First-principles data

Formula  Case  Theory  Remark  Average inclination of the tails to the substrate normal [degrees]
bare rutile SnO2(110)  ordered monolayer of the phosphonic acid C11H26NO3P (R-PO(OH)2 → RPO3H* + H*, R = 11-aminoundecyl, H* on a surface anion), 4.66 molecules per nm², 2 per cell  rev-vdW-DF2  this kind of calculation missed its lab check; sensitive to the slab's thickness; such tilts were far too large; not every molecule is bonded to the surface; a proton has passed between the heads, so the equation gives their average form  36
bare TiN(100) surface  ordered monolayer of the amine C10H6F17N (R-NH2 → RNH2*, R = 1H,1H,2H,2H-perfluorodecyl), 3.2 molecules per nm², 2 per cell  rev-vdW-DF2  this kind of calculation missed its lab check; such tilts were far too large  31.5